DFT results

1. Ti₆Sn₂N in P3̄m1: r2SCAN ωp 1.64 eV, root-mean-square Fermi velocity 1.60 ×10⁵ m/s, product of resistivity and mean free path 31.9 ×10⁻¹⁶ Ω m², minimum plasma frequency 1.28 eV, ωp,max 2.18 eV, figure of merit ρλ along the optimal transport axis 19.2 ×10⁻¹⁶ Ω m²
2. ScFeNi₂C in P4/mmm: r2SCAN calculated VBM–CBM gap 0.0 eV
3. K₃Ag₂PdF₉ in P3̄m1: r2SCAN heat of formation -2.1 eV/atom
4. CsCuZnSe₂ in Cmme: r2SCAN+rVV10 Se 4p orbital occupancy per atom 5.1, Se 4p-band center vs. VBM (occupied states) -2.55 eV
5. Ca₂Ag₁₂Al₅ in R3̄m: r2SCAN 11 component of the elastic stiffness tensor in Voigt notation 129 GPa, 12 component of the elastic stiffness tensor in Voigt notation 68.8 GPa, 13 component of the elastic stiffness tensor in Voigt notation 58.0 GPa, 33 component of the elastic stiffness tensor in Voigt notation 152 GPa, 44 component of the elastic stiffness tensor in Voigt notation 33.7 GPa, 14 component of the elastic stiffness tensor in Voigt notation 1.8 GPa
6. KCoScF₆ in P312: r2SCAN+U Sc–F nearest-neighbor distance 2.02 angstrom, Co–F nearest-neighbor distance 2.05 angstrom, K–F nearest-neighbor distance 2.66 angstrom
7. BaAlSbS₄ in P2₁/m: r2SCAN+rVV10 E_above_hull 84 meV atom⁻¹, atomization energy per atom 4.30 eV/atom, mass density 3.67 g/cm3, formation energy per atom including spin-orbit coupling -1.289 eV/atom
8. In(SeO₃)F in P1̄: r2SCAN 44 component of the elastic stiffness tensor in Voigt notation 27.7 GPa, 55 component of the elastic stiffness tensor in Voigt notation 22.5 GPa, 66 component of the elastic stiffness tensor in Voigt notation 21.0 GPa, 14 component of the elastic stiffness tensor in Voigt notation 4.1 GPa, 15 component of the elastic stiffness tensor in Voigt notation -2.3 GPa, 16 component of the elastic stiffness tensor in Voigt notation 4.7 GPa
9. SrMg4Ga2 in Cmmm: r2SCAN heat of formation -0.3 eV/atom
10. β-V₄As₃: r2SCAN critical temperature for antiferromagnetic order 673 K, mean-field ordering temperature 1210 K, Weiss temperature θW -744 K, total magnon bandwidth W_mag 757 meV, maximum spin wave speed c_max 61 km s⁻¹
11. La4Cu3Bi8 in P-4m2: r2SCAN+rVV10 interband contribution to ε2 at 3 eV 17, interband contribution to ε2 at 5 eV 8.2
12. PbCuScSe₂S in Cmcm: r2SCAN energy separation between the two highest valence bands 0.00 eV
13. Pd₂ZrTe₄ in Cmcm: r2SCAN Te 5p orbital occupancy per atom 4.3, centre of gravity of the occupied Te 5p states with respect to the Fermi energy -3.30 eV
14. Cs₅P₂I in I4/mcm: r2SCAN band gap Eg neglecting spin-orbit coupling (r2SCAN) 0.47 eV
15. FeAl2 in Cmcm: r2SCAN V/N 13 Å³/atom
16. LiFeSi₂O₆ pyroxene in P2₁/c: r2SCAN+U Fe 3d orbital occupancy per atom 5.6, Fe 3d-band center vs. VBM (occupied states) -5.52 eV, Si 3p orbital occupancy per atom 0.9, Si 3p-band center vs. VBM (occupied states) -4.64 eV, O 2p orbital occupancy per atom 5.2, O 2p-band center vs. VBM (occupied states) -2.82 eV
17. VAu in C2/m: r2SCAN compression modulus 134 GPa
18. Sc₆Sn₂C in Fm3̄m: r2SCAN average Bader volume per Sc atom 13.8 Å³, average Bader volume per Sn atom 41.0 Å³, average Bader volume per C atom 17.5 Å³
19. HfV2Mn3 in P4/mmm: r2SCAN V/N 15 Å³/atom
20. Pd₃Au₂Bi in Cmmm: r2SCAN dip position in the reflection spectrum 720 nm, reflectivity at the dip wavelength 58 %
21. Sr4VMoO8 in C2/m: r2SCAN+U calculated smallest direct gap 0.88 eV
22. V₃SBr₆Cl in Cm: r2SCAN+U+rVV10 shifted to the HSE06 gap n∞ 2.25, high-frequency dielectric constant 5.06, refractive index n (λ = 589 nm) 2.57, birefringence Δn at long wavelengths 0.253, double refraction for 589 nm light 0.562, direct absorption onset at α = 1 μm⁻¹ 2.17 eV
23. Ca2Cu3Ga2 in C2/m: r2SCAN 44 component of the elastic stiffness tensor in Voigt notation 47.3 GPa, 55 component of the elastic stiffness tensor in Voigt notation 27.4 GPa, 66 component of the elastic stiffness tensor in Voigt notation 13.4 GPa, 15 component of the elastic stiffness tensor in Voigt notation -12.9 GPa, 25 component of the elastic stiffness tensor in Voigt notation 0.6 GPa, 35 component of the elastic stiffness tensor in Voigt notation 22.0 GPa
24. Cs₃RuCl₇ in P4/mbm, Mössbauer hyperfine parameters of 99Ru: r2SCAN+rVV10 isomer shift at Ru nuclei with respect to a metallic Ru absorber -0.37 mm/s, Ru quadrupole interaction eQV_zz 1.73 mm/s, EFG tensor eigenvalue Vzz for Ru 22.3 ×10²¹ V/m², ruthenium electric field gradient (EFG) asymmetry parameter 0.05